First-principles data

When the band of the bend of OH bonded to Si (the highest in wavenumber of 3 such; one mode per cell) at the reacting site after the step O-H* + SiPh(OMe)3 → O-SiPh(OMe)2* + MeOH on α-cristobalite SiO2(101) with 4.9 single silanols per nm² (1.6 nm² cell) is calculated with DFT-PBEsol (remark: not checked against measurements; another conformer than in r2SCAN+rVV10; the product may have lower forms; rough, from few k-points), the sum of the two in-plane components of the infrared intensity per cell is 44 km/mol.